Computed values

| compound | space group | system | functional | result |
|---|---|---|---|---|
| SnCa4Te5 | I4/mmm, No. 139 | 300 K | r²SCAN+rVV10 | κ_L along a 4.3 W m⁻¹ K⁻¹; κ_L along b 4.3 W m⁻¹ K⁻¹; lattice thermal conductivity along the c axis 2.4 W m⁻¹ K⁻¹ |
| IrScGe | Pnma, No. 62 | electron transport | HSE06 with spin–orbit coupling | thermopower at 900 K for a doping level of 1e+18 cm⁻³ 16 uV/K; thermopower at 900 K for a doping level of 1e+19 cm⁻³ 14 uV/K; thermopower at 900 K for a doping level of 1e+20 cm⁻³ -1 uV/K; thermopower at 900 K for a doping level of 1e+21 cm⁻³ -90 uV/K |
| In3S4 | Fd-3m | - | r2SCAN meta-GGA | T_c assuming an effective Coulomb repulsion μ* of 0.10 14 K; T_c assuming an effective Coulomb repulsion μ* of 0.16 11 K |
| CuAu-ordered Ga0.5Al0.5As | - | - | r2SCAN meta-GGA | effective e_33 along the optimum direction 0.17 C/m²; maximum longitudinal piezoelectric strain coefficient 1.5 pC/N; largest shear piezoelectric strain coefficient 2.6 pC/N; abs(d_h) 0.0 pC/N; max. longitudinal piezo voltage constant g 14.1 mV m/N; highest electromechanical coupling constant K² (thickness mode) 0.2 % |